Crystal & Space group & Functional & Calculated bandgap energy [eV] & observed \\
\hline
silver niobate & #12 & DD-RSH-CAM with spin-orbit coupling & 4.17 & AgNbO3 (phase not stated): band gap = 2.86 eV \\
GdI$_6$Tl$_3$ & #14 & HSE06 & 3.66 & - \\
Ba16BiAl31O64 & P1 & HSE06 & 4.70 & - \\
Ag$_5$Ba$_2$S$_6$Y & #12 & G0W0 with spin-orbit coupling & 2.37 & - \\
Mg15CdGa8P8N32 & P1 & r2SCANh & 3.79 & - \\
P$_{10}$Zn$_7$ & #43 & HSE06 & 2.12 & - \\
Ba5Ti2W2O15 & P-3m1 & r2SCAN & 2.60 & - \\
O$_{32}$Se$_8$Te$_7$Zr & #1 & r2SCANh & 4.21 & - \\
In7Te10 & R32 & HSE06 & 1.73 & - \\
Cs$_3$I$_7$In$_2$ & #139 & HSE06 & 0.00 & - \\
Au$_2$O$_7$Se$_2$ & #32 & r2SCAN+rVV10 & 1.69 & - \\
F$_5$SrY & #15 & HSE06 & 9.54 & - \\
TaBO4 & I41/amd & HSE06 & 5.30 & - \\
Mg$_2$Zn & #225 & HSE06 & 0.00 & - \\
ZnAlSiSb3 & Cm & HSE06 & 0.42 & - \\
As$_8$BiIn$_3$O$_{32}$Y$_4$ & #121 & B3LYP & 4.34 & - \\
MoSeTe & #62 & DD-RSH-CAM with spin-orbit coupling & 1.23 & - \\
BiGa35Se36 & P3m1 & HSE06+D3 & 1.29 & - \\
AgInTe$_3$Zn & #20 & HSEsol & 1.24 & - \\
As$_2$OY$_4$ & #139 & r2SCAN+rVV10 & 0.00 & - \\
CaCuSeF & P4/nmm & HSE06 & 2.52 & - \\
Y3PtAg2 & P4/mmm & r2SCAN & 0.00 & - \\
As$_2$In$_2$Sr & #194 & HSE06 & 0.17 & - \\
CuIn$_{12}$O$_{28}$V$_3$ & #1 & r2SCAN & 0.81 & - \\